* LaCuAl11 [#12]: r²SCAN elastic constant (C46) -4.9 GPa
* HgCdS2 [#31]: r²SCAN+rVV10 elastic constant (C11) 83.1 GPa, elastic constant (C12) 55.2 GPa, elastic constant (C13) 48.2 GPa, elastic constant (C22) 81.4 GPa, elastic constant (C23) 47.2 GPa, elastic constant (C33) 93.8 GPa
* Pd5Bi4 [#12]: r²SCAN elastic constant (C46) -7.7 GPa
* TiSb [P213]: r²SCAN elastic constant (C11) 209 GPa, elastic constant (C12) 61.5 GPa, elastic constant (C44) 49.4 GPa
* Pt2CuAu [#12]: r²SCAN elastic constant (C44) 93.2 GPa, elastic constant (C55) 46.1 GPa, elastic constant (C66) 43.2 GPa, elastic constant (C15) 21.2 GPa, elastic constant (C25) 6.6 GPa, elastic constant (C35) -39.6 GPa
* wurtzstannite Cu2HgGeS4: r²SCAN elastic constant (C44) 24.6 GPa, elastic constant (C55) 25.7 GPa, elastic constant (C66) 26.6 GPa
* Sr2RhPtZn [#44]: r²SCAN elastic constant (C44) 23.3 GPa, elastic constant (C55) 42.6 GPa, elastic constant (C66) 26.4 GPa
* La2RuPt3Ge4 [#115]: r²SCAN elastic constant (C11) 224 GPa, elastic constant (C12) 94.7 GPa, elastic constant (C13) 112 GPa, elastic constant (C33) 200 GPa, elastic constant (C44) 70.2 GPa, elastic constant (C66) 62.5 GPa